When substitutional Ru on the Ti site (Ru(Ti)) in rutile TiO2 (charge 0, spin 1, about D2h symmetry, nucleus: Ti with 6 O at 1.91 to 1.99 Å, 2.93 Å from the atom with the most spin, mean of 2 alike) is calculated with PBEsol on HSE06 geometries (remark: not checked against measurements; the sign means little, as η is near 1), the e²qQ/h of ⁴⁷Ti is -12.1 MHz.